Simulation summary

When PbPd2Pr2 [P4/mbm, #127] is calculated with r2SCAN meta-GGA, the N(EF) with SOC is 0.56 per eV per atom.

When AuNiCa2N [P4/mmm, #123] is calculated with r2SCAN meta-GGA, the formation enthalpy is -0.77 eV per atom.

We ran r2SCAN meta-GGA on Pd2Mg2La3Si4 [Immm, #71] and found that its absorptive part of the interband relative permittivity at 3 eV is 13 and its absorptive part of the interband relative permittivity at 5 eV is 8.4.

When CaSc4Se5 [C2/m] is calculated with HSE06 hybrid DFT, the calculated VBM–CBM gap is 0.00 eV.

We ran r2SCAN meta-GGA on Bi2Pt7PdAs2 [I4/mmm, #139] and found that its unsigned quadrupole coupling constant (QCC) of As is 68.5 MHz and its highest-frequency As NQR line is 34.2 MHz.

We ran r2SCAN+rVV10 on InI2Br [P-1, #2] and found that its closest In–Br contact distance is 2.72 Å and its closest In–I contact distance is 2.91 Å.

We ran r2SCAN+rVV10 on RhBa4I2Cl [P2/m, #10] and found that its DOS at the Fermi level is 0.62 per eV per atom.

We ran r2SCAN meta-GGA on TaNaN2 [R-3m, #166] and found that its CBM effective mass is 0.67 mₑ.

When AgGeBO4 [I-4, #82] is calculated with r2SCAN meta-GGA, the elastic constant C11 is 200 GPa, the elastic constant C12 is 81.1 GPa, the elastic constant C13 is 102 GPa, the elastic constant C33 is 162 GPa, the elastic constant C44 is 34.9 GPa and the elastic constant C66 is 49.5 GPa.

We ran r2SCAN+U shifted to the HSE06 gap on RuTiFeO6 [P-31c, #163] and found that its real part of the refractive index at 589 nm with the electric field perpendicular to c is 3.21 and its c-axis refractive index at 589 nm is 3.07.

We ran r2SCAN meta-GGA on RhCoTi2 [P4/mmm, #123] and found that its closest Ti–Co contact distance is 2.59 Å and its closest Ti–Rh contact distance is 2.68 Å.

When Ti2Zr2Y [P4/mbm, #127] is calculated with r2SCAN meta-GGA, the average Bader volume per Y atom is 18.7 Å3, the average Bader volume per Zr atom is 24.8 Å3 and the average Bader volume per Ti atom is 22.9 Å3.

When TiRu4Si3 [Pmmm] is calculated with r2SCAN meta-GGA, the free-carrier plasma energy without interband screening is 2.49 eV, the minimum Drude plasma frequency over polarization directions is 1.66 eV, the total solar absorptance of an opaque surface is 51 %, the daylight transmittance of a 10 nm film is 21 %, the energy width ΔE of the hyperbolic window is 0.19 eV and the average imaginary part of the interband relative permittivity (800–2500 nm) is 16.

We ran r2SCAN meta-GGA on CuIr4Ca2Ge3 [P-4m2, #115] and found that its N(EF) with SOC is 0.37 per eV per atom.

We ran r2SCAN meta-GGA on NbCa3O6 [R-3, #148] and found that its modulus of rigidity (G) is 38.1 GPa, its Young's modulus E is 102 GPa, its ν is 0.34, its ρ is 3.58 g/cc, its bulk modulus (K) is 109 GPa and its universal anisotropy index A^U is 0.27.

We ran r2SCAN+rVV10 on RbScSnTe3 [P21/m] and found that its calculated VBM–CBM gap is 1.03 eV.

We ran r2SCAN meta-GGA on VNb3Ta4 [P4/mmm, #123] and found that its N(EF) with SOC is 1.23 per eV per atom and its cohesive energy Ec including the spin-orbit interaction is 6.72 eV per atom.

When Cu5SiSb [P4/mmm] is calculated with r2SCAN meta-GGA, the 400–700 nm absorption cross section per volume of a sphere in water in the small-particle limit is 14 μm²/μm³ and the 700–1350 nm absorption cross section per volume of a sphere in water in the small-particle limit is 8.5 μm²/μm³.

When BiBaKO4 [I4mm, #107] is calculated with r2SCAN meta-GGA, the conduction-band density-of-states effective mass is 0.71 mₑ, the effective density of states for electrons at T = 300 K is 1.5e+19 per cm³, the ΔE to next CB is 4.05 eV, the effective mass of holes is 4.1 mₑ, the hole DOS effective mass is 8.1 mₑ and the 300 K effective density of valence-band states NV is 5.8e+20 per cm³.

When AgCo2Ti3 [P4/mmm, #123] is calculated with r2SCAN meta-GGA, the absorptive part of the interband relative permittivity at 0.5 eV is 74, the absorptive part of the interband relative permittivity at 0.75 eV is 50, the absorptive part of the interband relative permittivity at 1 eV is 24, the absorptive part of the interband relative permittivity at 1.25 eV is 23, the absorptive part of the interband relative permittivity at 1.5 eV is 20 and the absorptive part of the interband relative permittivity at 2 eV is 15.

We ran r2SCAN meta-GGA on TlAsS2O8 [R-3, #148] and found that its arsenic 4p occupation number per atom is 1.4, its barycentre of the filled part of the As 4p band referenced to the valence band edge Ev is -6.64 eV, its sulfur 3p occupation number per atom is 1.2, its barycentre of the filled part of the S 3p band referenced to the valence band edge Ev is -6.80 eV, its oxygen 2p occupation number per atom is 4.8 and its barycentre of the filled part of the O 2p band referenced to the valence band edge Ev is -3.64 eV.

When Ni2Pt [C2/m] is calculated with r2SCAN meta-GGA, the product of resistivity and electron mean free path along the least favourable axis is 9.22 ×10⁻¹⁶ Ω m² and the spin polarization of the current is 32 %.

When MnGdCsS3 [Cmcm, #63] is calculated with r2SCAN+rVV10, the unsigned quadrupole coupling constant (QCC) of Gd is 249 MHz, the highest-frequency Gd NQR line is 130 MHz, the principal EFG component Vzz at the Mn site is -4.07 ×10²¹ V/m², the (Vxx − Vyy)/Vzz at the Mn site is 0.41, the unsigned quadrupole coupling constant (QCC) of Mn is 32.4 MHz and the highest-frequency Mn NQR line is 9.43 MHz.

We ran r2SCAN meta-GGA on Zn6PdCa2 [P-3m1, #164] and found that its unsigned quadrupole coupling constant (QCC) of Pd is 5.23 MHz, its highest-frequency Pd NQR line is 1.57 MHz, its principal EFG component Vzz at the Zn site is -2.23 ×10²¹ V/m², its (Vxx − Vyy)/Vzz at the Zn site is 0.88, its unsigned quadrupole coupling constant (QCC) of Zn is 6.59 MHz and its highest-frequency Zn NQR line is 1.78 MHz.